Simulation summary

Within r2SCAN, MgPt (space group P4/mmm, #123) is found to have a mean Mg Bader volume of 5.1 Å^3 and a mean Pt Bader volume of 25.8 Å^3. La₃Pd₂CuAl₃ (space group P6̄2m, #189) was studied in r2SCAN, where its mean La Bader volume equals 22.2 Å^3, its mean Pd Bader volume equals 25.9 Å^3, its mean Cu Bader volume equals 22.8 Å^3 and its mean Al Bader volume equals 18.5 Å^3. Within r2SCAN+rVV10, SrPtBr6 (space group C2/c) is found to have a mean Sr Bader volume of 19.5 Å^3, a mean Pt Bader volume of 16.0 Å^3 and a mean Br Bader volume of 33.1 Å^3. Within r2SCAN, La₂Zr₂O₅S₂ (space group I4/mmm, #139) is found to have a mean La Bader volume of 18.4 Å^3, a mean Zr Bader volume of 11.1 Å^3, a mean O Bader volume of 16.5 Å^3 and a mean S Bader volume of 25.7 Å^3. Within r2SCAN, Sc3TiAl4 (space group P4/mmm) is found to have a mean Sc Bader volume of 12.6 Å^3, a mean Ti Bader volume of 13.6 Å^3 and a mean Al Bader volume of 24.0 Å^3. Within r2SCAN, TiRh5Zn2 (space group I4/mmm) is found to have a mean Ti Bader volume of 8.9 Å^3, a mean Rh Bader volume of 15.8 Å^3 and a mean Zn Bader volume of 10.8 Å^3. Within r2SCAN, Rh₅SnAs (space group P4/mmm, #123) is found to have a mean Rh Bader volume of 15.9 Å^3, a mean Sn Bader volume of 14.3 Å^3 and a mean As Bader volume of 13.1 Å^3. Within r2SCAN+rVV10, RbNaNbCl₆ (space group P3̄1c, #163) is found to have a mean Rb Bader volume of 28.9 Å^3, a mean Na Bader volume of 9.1 Å^3, a mean Nb Bader volume of 12.1 Å^3 and a mean Cl Bader volume of 34.6 Å^3.